tetragonal BeMnF4 (I41/a) by r2SCAN => computed band gap 4.85 eV
rhombohedral AgAsF6 (R-3m) by HSE06 => computed band gap 4.79 eV
hexagonal UN (P63/mmc), no spin by r2SCAN => computed band gap 0.00 eV [experimental value: UN (Fm-3m): band gap = 0 eV (a metal, no gap)]
monoclinic FeSbF8 (C2/m) by r2SCAN => computed band gap 1.69 eV
HgBrCl (Cmc21) by DD-r2SCANH with spin-orbit coupling => computed band gap 4.51 eV
NiPO4 (P3121) by r2SCAN => computed band gap 0.87 eV
rhombohedral MgAl2ZrN4 (R3m) by HSE06 => computed band gap 1.68 eV
AgPbSF (Cmme) by HSE06 => computed band gap 1.77 eV